He_i diffusion in HfN (Fm-3m) (highest-energy TS for 3D migration, He coordination: 2 Hf + 2 N) was studied in r²SCAN, where its nearest He–Hf separation equals 1.83 Å, its nearest He–N separation equals 1.85 Å, its distance from He to the nearest ideal N lattice site equals 1.59 Å and its jump length of He equals 2.26 Å. InSb:Te (F-43m, N_Te = 9.0×10²⁰ cm⁻³, 6.25% of Sb sites) (neutral dopants in a periodic supercell, lattice constants fixed at the undoped r2SCAN+rVV10 values, without SOC) was studied in HSE06 on r2SCAN geometries (remark: this method missed its lab check; the sampled k-points may miss some valleys), where its E_F − E_V equals 1.425 eV, its upward shift of the absorption onset energy equals 1.208 eV, its m*_e,opt equals 0.204 m0 and its intraband plasma frequency equals 2.47 eV. A native Si interstitial in Si (total magnetic moment 0 μB for q = 0 and 1 μB for q = -1) was studied in HISS, where its configuration coordinate displacement ΔQ for the 0/-1 transition equals 1.00 amu^½ Å and its max. atomic displacement, 0/-1 equals 0.07 Å. C substituting for Si near the SiO2/4H-SiC interfaces on the (0001) and (000-1) faces, model 3 (in 4H-SiC, 5.8 Å from interface 1 on the Si face (0001) facing SiO2, bonded to 4 C) was studied in HSE (remark: one site in one model), where its net spin magnetic moment in charge state 0 equals 0.00 μ_B, its C–C bond length, the shortest bond of the C atom, in charge state 0 equals 1.635 Å and its partial charge of the carbon atom from intrinsic atomic orbitals, charge state 0 equals 0.09 e. the gas-phase dissociative electron attachment e⁻ + GaCl2(NiPr2) → GaCl2 + NiPr2⁻ was studied in ωB97M-V//ωB97X-D3(BJ) (remark: not checked against measurements), where its thermochemical reaction threshold ΔE(0 K) equals 2.40 eV. substitutional Cl on the O site in amorphous Ga-Zn-O (Ga:Zn = 5:1) (at an O site with original Ga–O bonds of 1.90 and 1.92 Å and Zn–O bonds of 2.01 and 2.12 Å) was studied in DD-PBE0 (remark: a learned potential made the glass; not checked against measurements; one site in one model), where its Fermi level, counted upwards from the conduction band minimum, at which the ion takes two electrons and parts into a neutral O vacancy and a distant ion (charge +1) equals -0.81 eV. Within HSE06-D3//r2SCAN+rVV10, SiMe3(NMe2) adsorbed on bare β-Si3N4(10-10) (coverage 0.76 × 10¹⁴ cm⁻², molecular state) (remark: not checked against measurements; a bond of the surface opens) is found to have a binding energy to the surface (negative if bound) of -3.27 eV. a near-interface hydrogen interstitial in a-Al2O3/ML-MoS2 (1.0 Å into the amorphous Al2O3 from interface 1, bonded to 1 O at charge +1, bonded to 1 S at charge -1, Fermi level at the VBM of monolayer MoS2, against H2 molecules) was studied in HISS (remark: one site in one model; its depth differs with its charge; not checked against measurements), where its defect formation energy in charge state -1 equals 3.33 eV.